Computed values

HfTb2N2S2 (Cmce) by r²SCAN → crystal density 7.95 g/cc, energy above the lowest-energy combination of other phases 37 meV/atom
SnPt2Y (P6_3/mmc) by r²SCAN → crystal density 12.31 g/cc, energy above the lowest-energy combination of other phases -32 meV/atom, E_coh per atom 5.77 eV per atom, Fermi-level density of states 0.44 per eV per atom
K3VO4·2H2O (I-42d) by r²SCAN → crystal density 2.36 g/cc, energy above the lowest-energy combination of other phases 11 meV/atom, E_coh per atom 4.21 eV per atom
Cu4LiCl5 (I-4) by r2SCAN+rVV10 → crystal density 3.82 g/cc, energy above the lowest-energy combination of other phases 51 meV/atom, E_coh per atom 3.35 eV per atom
La3KSb2 (P4/nmm) by GGA-PBE → crystal density 5.35 g/cc, energy above the lowest-energy combination of other phases 138 meV/atom, E_coh per atom 3.91 eV per atom, Fermi-level density of states 0.90 per eV per atom
ZnBaO2 (Cmcm) by r²SCAN → crystal density 6.29 g/cc, energy above the lowest-energy combination of other phases 6 meV/atom, E_coh per atom 4.55 eV per atom
GaLaO3 (Imma) by r²SCAN → crystal density 7.23 g/cc, E_coh per atom 6.02 eV per atom [measured: GaLaO3 (perovskite, Pnma): density = 7.208 g/cm³ (from unit-cell volume)]
InPt2La2 (P4/mbm) by r²SCAN → crystal density 10.49 g/cc, energy above the lowest-energy combination of other phases 10 meV/atom, E_coh per atom 5.49 eV per atom, Fermi-level density of states 0.63 per eV per atom
GaRu2Ge (P2_1) by r²SCAN → crystal density 10.15 g/cc, energy above the lowest-energy combination of other phases 23 meV/atom, E_coh per atom 5.10 eV per atom, Fermi-level density of states 0.67 per eV per atom
CuNiNd2C4 (Pmm2) by r²SCAN → crystal density 7.05 g/cc, energy above the lowest-energy combination of other phases 70 meV/atom, Fermi-level density of states 0.38 per eV per atom
Pb2BI7 (P1) by r2SCAN+rVV10 → crystal density 4.66 g/cc, energy above the lowest-energy combination of other phases 34 meV/atom, E_coh per atom 2.70 eV per atom
AgLaSi (I4_1md) by GGA-PBEsol → crystal density 6.63 g/cc, Fermi-level density of states 0.85 per eV per atom